Computed values

DFT (PBE) run on Mn2RhC2 [Cmcm] finished: maximum spin magnetic moment on a single atom = 3.330 Bohr magnetons
HSE06@PBE run on Mo3S7TeW [No. 156], under biaxial strain of +2% in the (0001) plane, other dimensions fixed finished: calculated E_g = 0.65 eV
PET-OMat-S (machine-learned potential) run on LaMnSi2 [No. 63], ε_biax = -3% in the (100) plane finished: strain energy = 20.47 meV per atom, direction-averaged in-plane stress σ_ip (positive for tension) = -6.165 GPa
PET-OMAD-S (machine-learned potential) run on Al2C3Hf5 [No. 166], -2.4% [11-20] uniaxial strain finished: volume = 15.3 A^3/atom
DFT (PBEsol) run on FeO3Sb [No. 161], ε_biax = -0.5% in the (0001) plane finished: net magnetization = 0.00 μB per atom
PET-OMAD-S (machine-learned potential) run on Mo5N6W [No. 12], -1% [010] uniaxial strain finished: volume = 9.8 A^3/atom
r2SCAN+rVV10 run on Al5Ni2 [No. 139], -1.2% [110] uniaxial strain finished: electronic density of states near the Fermi level (within about 0.2 eV) = 0.304 states/eV per atom
MACE-MPA-0 (machine-learned potential) run on O6PbSn2Sr [No. 38] finished: formation energy = -1.95 eV atom⁻¹
BLYP run on Mn2SSe [No. 156], in the unit cell of Zn2SSe finished: electronic density of states near the Fermi level (within about 0.2 eV) = 0.360 states/eV per atom, average Fermi velocity = 1.518 10⁵ m/s, spin polarisation of the electronic states near the Fermi level = -36.18 %, maximum spin magnetic moment on a single atom = 4.640 Bohr magnetons
DFT (PBE) run on CsCl-type ErZn finished: volume = 23.0 A^3/atom
HSE06@PBE run on lithium formate monohydrate (LiCH3O3), ε_biax = -1.5% in the (001) plane finished: calculated E_g = 7.19 eV
PET-MAD-S 1.6 (machine-learned potential) run on Cs3I4La3Si2 [No. 9] finished: volume = 44.1 A^3/atom